Simulation summary

## C1 Zn1 Zr3 (space group Cmcm, #63)
DFT-r2SCAN results
average atomic basin volume of zirconium from Bader analysis: 16.4 Å³
average atomic basin volume of zinc from Bader analysis: 24.5 Å³
average atomic basin volume of carbon from Bader analysis: 15.1 Å³

## Ca3 O6 Pt1 (space group R-3, #148)
DFT-r2SCAN results
average atomic basin volume of calcium from Bader analysis: 12.0 Å³
average atomic basin volume of platinum from Bader analysis: 11.3 Å³
average atomic basin volume of oxygen from Bader analysis: 15.2 Å³

## RbNaAg2Se2 (space group P-3m1)
r²SCAN+rVV10 results
average atomic basin volume of rubidium from Bader analysis: 27.4 Å³
average atomic basin volume of sodium from Bader analysis: 8.9 Å³
average atomic basin volume of silver from Bader analysis: 23.8 Å³
average atomic basin volume of selenium from Bader analysis: 32.5 Å³

## Ca2 Cu1 Si1 (space group R3m, #160)
r²SCAN+rVV10 results
average atomic basin volume of calcium from Bader analysis: 27.6 Å³
average atomic basin volume of copper from Bader analysis: 22.1 Å³
average atomic basin volume of silicon from Bader analysis: 30.5 Å³

## Cs2Na2ThO4 (space group C2/m)
DFT-r2SCAN results
average atomic basin volume of cesium from Bader analysis: 36.5 Å³
average atomic basin volume of sodium from Bader analysis: 9.5 Å³
average atomic basin volume of thorium from Bader analysis: 19.1 Å³
average atomic basin volume of oxygen from Bader analysis: 18.9 Å³

## Cs1 F6 In1 Np1 (space group P312, #149)
r²SCAN+U results
average atomic basin volume of cesium from Bader analysis: 38.7 Å³
average atomic basin volume of indium from Bader analysis: 31.4 Å³
average atomic basin volume of neptunium from Bader analysis: 17.1 Å³
average atomic basin volume of fluorine from Bader analysis: 19.2 Å³

## Li2 Na3 O6 Pu1 (space group C2/m, #12)
r²SCAN+U results
average atomic basin volume of sodium from Bader analysis: 7.8 Å³
average atomic basin volume of lithium from Bader analysis: 3.2 Å³
average atomic basin volume of plutonium from Bader analysis: 12.9 Å³
average atomic basin volume of oxygen from Bader analysis: 15.4 Å³

## Y3Fe5O12 (YIG) (space group Ia-3d, #230)
r²SCAN+U results
average atomic basin volume of yttrium from Bader analysis: 12.1 Å³
average atomic basin volume of iron from Bader analysis: 8.7 Å³
average atomic basin volume of oxygen from Bader analysis: 13.2 Å³